DFT results

[rev-vdW-DF2] Hf-Au-Al compound Hf₃Au₂Al in Fd-3m, neutral aluminum vacancy (V_Al), 24-atom supercell, referenced to the pure elements (remark: doubtful: it includes the strain energy of another functional's geometry): energy of formation = 2.29 eV
[GGA-PBEsol] Gd₃Cu₃Sb₄ (gadolinium copper antimonide) in I-43d, neutral antimony-on-copper antisite (Sb_Cu), 40-atom supercell, referenced to the pure elements (remark: doubtful): energy of formation = 2.82 eV
[r2SCAN+SOC] InGa₅Sb₆ (indium gallium antimonide) in R3, neutral gallium vacancy (V_Ga) (site 2 of 3), 24-atom supercell, referenced to the pure elements (remark: doubtful: it includes the strain energy of another functional's geometry): energy of formation = 2.26 eV
[HSE] La₂Ni₄GaSi₃ (lanthanum nickel gallium silicide) in P-4m2, neutral gallium-on-nickel antisite (Ga_Ni) (site 2 of 3), 30-atom supercell, referenced to the pure elements (remark: doubtful: it includes the strain energy of another functional's geometry): energy of formation = -0.03 eV
[LAK] MgCdHg₂Se₄ (magnesium cadmium mercury selenide) in P3m1, neutral oxygen interstitial (Oᵢ), 32-atom supercell, referenced to the pure elements (remark: doubtful: it includes the strain energy of another functional's geometry): energy of formation = -0.87 eV
[DFT-LDA] SrAlVO₅ (strontium aluminum vanadium oxide) in C2/c, neutral vanadium-on-strontium antisite, 32-atom supercell, referenced to the pure elements (remark: doubtful: it includes the strain energy of another functional's geometry): energy of formation = 5.21 eV
[DFT-LDA] Cu₂SnCl₆ (copper tin chloride), neutral tin vacancy (V_Sn) in a sheet, 36-atom supercell, referenced to the pure elements (remark: doubtful: it includes the strain energy of another functional's geometry): energy of formation = 3.13 eV
[rMS-RPBEl] TiV₅Sb₂ (titanium vanadium antimonide) in P-4m2, neutral antimony-on-titanium antisite (Sb_Ti), 32-atom supercell, referenced to the pure elements (remark: doubtful: it includes the strain energy of another functional's geometry): energy of formation = 2.48 eV
[GGA-PBEsol] Cs₃OsO₄ (cesium osmium oxide) in I4/mmm, neutral cesium vacancy (V_Cs) (4-fold site), 32-atom supercell, referenced to the pure elements: energy of formation = 1.24 eV
[r2SCAN+SOC] ordered Ta₀.₄₃₇₅Nb₀.₅₆₂₅ in Pm-3m, neutral tantalum vacancy (V_Ta) (site 1 of 3), 32-atom simulation cell, Nb-rich chemical potentials (remark: doubtful: it includes the strain energy of another functional's geometry): energy of formation = 2.42 eV
[r²SCAN] TaMoSe₃Te in Pmm2, neutral molybdenum vacancy (V_Mo) (next to 4 Se and 2 Te), 24-atom supercell, referenced to the pure elements (remark: doubtful: it includes the strain energy of another functional's geometry): energy of formation = 2.66 eV
[GGA-PBEsol] LuLaO₂ (lutetium lanthanum oxide) in R-3m, neutral oxygen vacancy (V_O), 28-atom supercell, referenced to the pure elements: energy of formation = 6.36 eV
[GGA-PBEsol] RbZn₂BO₃Br₂ in R32, neutral boron vacancy (V_B), 36-atom supercell, referenced to the pure elements: energy of formation = 11.14 eV
[HSE] RuAsP in P2/m, neutral As-on-Ru antisite (next to 2 As and 4 P), 24-atom cell, from the pure elements (remark: doubtful: it includes the strain energy of another functional's geometry): energy of formation = 5.32 eV
[r²SCAN] In₂SnMoO₈ (indium tin molybdenum oxide) in Cmmm, neutral molybdenum-on-indium antisite (Mo_In), 24-atom supercell, referenced to the pure elements: energy of formation = -0.60 eV
[PET-MAD-S 1.6 (machine-learned potential)] Zr5Pb3Sb in P63/mcm, neutral Zr vacancy (7-fold site), 36-atom cell, from the pure elements: energy of formation = 1.60 eV